Computed values

crystal & symmetry & case & method & remark & result \\
\hline
Sr2Zn4AlGe3 & P-4m2 & - & r2SCAN & - & a 4.295 Å; c-axis length 10.88 Å \\
CoSi4 & I4/mmm & silicon-site indium (InSi), substitution level 1/20 & PBEsol & - & mean density of states in a window of roughly ±0.4 eV centred on EF 0.288 states/eV per atom \\
Cu2In & Cmcm & - & HSE06 & - & mean density of states in a window of roughly ±0.2 eV centred on EF 0.229 states/eV per atom \\
CsB3H3 & Fm-3m & boron-site silicon (SiB), substitution level 1/24 & r2SCAN & doubtful: the cell's symmetry or starting geometry may have kept it from a lower structure & avg. dopant–NN distance 1.473 Å \\